Formula & Space group & System & Theory & Remark & VBM depth below vacuum [eV] \\
\hline
Ra$_{2}$TeF$_{2}$ & No. 139 & (100)-oriented surface, 8.9 Å thick & HLE16 & - & 3.06 \\
AlPS$_{4}$ & No. 12 & 2D sheet, 3L & HLE16 & - & 7.82 \\
BaCaZnBi2 & Cmc21 & (100) surface, 4.8 Å film & GGA-PBEsol & - & 3.46 \\
NaReF$_{6}$ & No. 225 & (001)-oriented surface, 8.4 Å thick & HSE & doubtful: differences from other cells or methods may come from unequal k-meshes, smearings or other settings & 7.61 \\
Cu$_{2}$SnBr$_{6}$ & - & 2D sheet & GGA-PBEsol & - & 5.83 \\
Pb$_{4}$SnSe$_{2}$Te$_{3}$ & No. 107 & (100)-oriented surface, 4.4 Å thick & WC & - & 4.65 \\
Na$_{4}$AgI$_{5}$ & No. 166 & (11$\bar{2}$0)-oriented surface, 6.7 Å thick & r2SCAN-L & - & 5.02 \\
CsSnSb & C2/m & (110) surface, 8.4 Å film & GGA-PBEsol & - & 3.58 \\
Ca4PbTe5 & I4/mmm & (100) surface, 9.0 Å film & r²SCAN & - & 4.72 \\
CsSrBiBr$_{6}$ & No. 149 & (11$\bar{2}$0)-oriented surface, 15.3 Å thick & GGA-PBEsol & - & 6.67 \\
Cs₂CeCl₆ & #164 & (0001) slab, 6.0 Å film & r²SCAN & - & 7.35 \\
Cd$_{4}$SnS$_{5}$ & No. 139 & (110)-oriented surface, 10.9 Å thick & r2SCAN+SOC & - & 4.61 \\